## cubic SnHfMg4O8 (F-43m, cubic)
DFT-PBEsol results
minimum optical phonon frequency ω_min at the Γ point (imaginary modes negative): 131.3 cm^-1
⟨ε∞⟩: 3.759
average lattice thermal conductivity at 300 K: 17.02 W/mK
mean κ_lat of the monoisotopic crystal at T = 300 K: 17.38 W/mK
zero-frequency electronic refractive index (directional average): 1.939
birefringence (ne − no): 0.000